B₆N₅P (R3) | GFN1-xTB (tight binding) | K0 318 GPa